Calculated properties

sp²-hybridized amorphous BN, reaction B-N + HBr → B-Br + H-N of one molecule with one B-N bond, post-reaction configuration for one typical 1.46 Å bond, original first shell of the attacked B: 3 N, of the leaving N: 3 B at 121° and 129° to the bond | r2SCAN+rVV10 (remark: the glass is a bond-switching model; the molecule splits at another bond first; the attacked bond doesn't fully break) | internuclear distance r between the attacked boron and the leaving nitrogen: 1.67 Å | interatomic distance from the attacked B center to the Br of the reacting molecule: 2.02 Å | d(Br_molecule–H_transferred): 3.68 Å | r(leaving N···transferred H): 1.03 Å
amorphous SiBCN with 8% H (modelled as Si28B24N54C8H10), reaction B-N + HBr → B-Br + H-N of one molecule with one B-N bond, at one 1.47 Å bond picked for a low product, with the attacked B bonded to 3 N, and the leaving N to 3 B at angles of 96° and 118° to the bond, in the product | r2SCAN+rVV10 (remark: the glass is a bond-switching model; the attacked bond doesn't fully break) | internuclear distance r between the attacked boron and the leaving nitrogen: 1.61 Å | interatomic distance from the attacked B center to the Br of the reacting molecule: 2.15 Å | d(Br_molecule–H_transferred): 3.44 Å | r(leaving N···transferred H): 1.03 Å